[r2SCAN+D3(BJ)] ZrS3 (zirconium trisulfide) (P21/m, #11), +2% strain applied along the [100] axis: mean atomic volume = 21 Å^3/atom
[MACE-MPA-0 (machine-learned potential)] Ta-V-Al-Sn compound Ta4V4Al3Sn (P2/m, #10): mean atomic volume = 16 Å^3/atom
[PET-MAD-S 1.6 (machine-learned potential)] B2Cu2SSeTe2 (C2, #5): mean atomic volume = 18 Å^3/atom
[HSE06] silver aluminum fluoride (AgAlF6) (R-3, #148): mean atomic volume = 13 Å^3/atom